Computed values

borophosphosilicate glass (BPSG) with 3 B and 2 P atoms per 14 Si atoms (Si28B6P4O75 cell), reaction P-O + NH3 → P-NH2 + H-O of one molecule with one P-O bond, at one 1.58 Å bond picked for a low transition state and for a low product, with the attacked P bonded to 4 O, and the leaving O to 1 P and 1 Si at an angle of 122° to the bond, in the product / r²SCAN+rVV10 (remark: the glass is a bond-switching model; other bonds change too) / partial charge of the attacked phosphorus from Bader analysis 3.75 e / net Bader charge on the departing O -1.45 e / Bader charge of the nitrogen from the molecule -1.66 e / Bader charge on the transferred H atom 0.64 e
amorphous phosphosilicate with a 1:8 phosphorus-to-silicon atom ratio (represented by Si32P4O74), reaction P-O + HF → P-F + H-O of one molecule with one P-O bond, at one 1.58 Å bond picked for a low transition state, with the attacked P bonded to 4 O, and the leaving O to 2 P at an angle of 132° to the bond, in the product / r²SCAN+rVV10 (remark: the glass is a bond-switching model) / partial charge of the attacked phosphorus from Bader analysis 3.80 e / net Bader charge on the departing O -1.47 e / Bader charge of the fluorine from the molecule -0.82 e / Bader charge on the transferred H atom 0.70 e